Compound; Space group; Method; Result
NiPd9Zn2; P4/mmm; DFT-r2SCAN; "electric field gradient (EFG) V_zz at nickel nuclei 6.65 ×10²¹ V/m²; η of the EFG at Ni 0.00; magnitude of e²qQ/h at the Ni site 26.0 MHz; highest nuclear quadrupole resonance frequency of nickel 13.0 MHz; electric field gradient (EFG) V_zz at zinc nuclei -0.03 ×10²¹ V/m²"
Ba2 O6 Ru1 Tm1; Fm-3m, no. 225; DFT-r2SCAN; "electric field gradient (EFG) V_zz at barium nuclei 0.183 ×10²¹ V/m²; η of the EFG at Ba 0.00; magnitude of e²qQ/h at the Ba site 1.05 MHz; highest nuclear quadrupole resonance frequency of barium 0.523 MHz; electric field gradient (EFG) V_zz at ruthenium nuclei 0.00 ×10²¹ V/m²; electric field gradient (EFG) V_zz at oxygen nuclei 5.40 ×10²¹ V/m²"
Nb2 Ru1 Ta3; Imma, no. 74; DFT-r2SCAN; "electric field gradient (EFG) V_zz at ruthenium nuclei -3.99 ×10²¹ V/m²; η of the EFG at Ru 0.11; magnitude of e²qQ/h at the Ru site 44.4 MHz; highest nuclear quadrupole resonance frequency of ruthenium 13.3 MHz"
Ti2SnC MAX phase; -; DFT-r2SCAN; "electric field gradient (EFG) V_zz at carbon nuclei 0.14 ×10²¹ V/m²; η of the EFG at C 0.00"